Calculated properties

- MoPt4Ni3 intermetallic (No. 139), pressurized to 1.5 GPa: PBEsol mean density of states in a window of roughly ±0.2 eV centred on E_F 1.341 states/eV per atom
- Co2Mo2Si3Ge (No. 99): r²SCAN+rVV10 mean density of states in a window of roughly ±0.2 eV centred on E_F 0.737 states/eV per atom
- NbAg2 intermetallic (No. 191), at the lattice parameters of NbCu2: WC mean density of states in a window of roughly ±0.2 eV centred on E_F 0.254 states/eV per atom, average v_F 7.068 10⁵ m/s
- SnGe (F-43m): PBEsol mean density of states in a window of roughly ±0.2 eV centred on E_F 0.046 states/eV per atom, total-energy difference E − E_Amm2 -81.72 meV/atom
- InBi2 (P6/mmm), +0.8% uniaxial strain along [1-100]: PBEsol mean density of states in a window of roughly ±0.2 eV centred on E_F 0.508 states/eV per atom, strain-induced change in total energy 0.113 meV/atom, uniaxial stress (tension positive) 0.112 GPa
- Sc5CoGa4 intermetallic (No. 123), biaxial ε_∥ = -2%, (001) plane: MS-PBEl mean density of states in a window of roughly ±0.2 eV centred on E_F 0.393 states/eV per atom, spin polarization ratio near the Fermi energy 11.79 %, largest on-site spin moment 1.281 μ_B
- TaNbWMo intermetallic (No. 216), +1.5% uniaxial strain parallel to [001]: PBEsol mean density of states in a window of roughly ±0.2 eV centred on E_F 0.615 states/eV per atom, average v_F 7.649 10⁵ m/s, strain-induced change in total energy 2.719 meV/atom, uniaxial stress (tension positive) 3.861 GPa
- A15 vanadium-gallium, magnetic moments reversed on every other (111) plane: r2SCAN mean density of states in a window of roughly ±0.2 eV centred on E_F 1.149 states/eV per atom
- La4Rh2Cu3Au intermetallic (No. 8), biaxial ε_∥ = +2%, (001) plane: r2SCAN mean density of states in a window of roughly ±0.2 eV centred on E_F 0.580 states/eV per atom
- FeCoPd6 (P4/mmm): MS-B86bl mean density of states in a window of roughly ±0.2 eV centred on E_F 0.776 states/eV per atom, spin polarization ratio near the Fermi energy -33.20 %, largest on-site spin moment 3.397 μ_B
- NbV2Se4Te2 (No. 156), moments aligned ferromagnetically: r²SCAN+D3(BJ) mean density of states in a window of roughly ±0.2 eV centred on E_F 0.382 states/eV per atom, spin polarization ratio near the Fermi energy 15.47 %, largest on-site spin moment 1.158 μ_B
- NdZnAl (P-62m): r2SCAN mean density of states in a window of roughly ±0.2 eV centred on E_F 0.673 states/eV per atom, spin polarization ratio near the Fermi energy 28.82 %, largest on-site spin moment 2.960 μ_B
- PdNi2 intermetallic (No. 164): WC mean density of states in a window of roughly ±0.2 eV centred on E_F 1.667 states/eV per atom, average v_F 2.557 10⁵ m/s, spin polarization ratio near the Fermi energy -77.75 %, largest on-site spin moment 0.779 μ_B
- Sc2FeGa4Ge2 (scandium iron gallium germanide) (No. 139): vdW-DF2 mean density of states in a window of roughly ±0.2 eV centred on E_F 0.405 states/eV per atom
- ZrHfSi (zirconium hafnium silicide) (No. 139), at the lattice parameters of ZrTiSi: WC mean density of states in a window of roughly ±0.2 eV centred on E_F 0.488 states/eV per atom
- Nb3CoNi2Si3 (niobium cobalt nickel silicide) (No. 156), biaxial ε_∥ = +1%, (0001) plane: PBEsol (remark: doubtful: the average over energy may be far from the value at the Fermi level itself, and can even change the other way) mean density of states in a window of roughly ±0.2 eV centred on E_F 0.518 states/eV per atom